PBEsol predicts that cubic manganese cobalt silicide (Mn3Co8Si5) (Pm-3m) has an average phonon-limited current spin polarization of 100 %, a maximum spin polarization of the phonon-limited current over all directions of 100 %, an absolute value of the average spin polarisation of the phonon-limited current of 100 % and a phonon contribution to the resistivity at T = 300 K along the best-conducting axis of 16.73 μΩ·cm.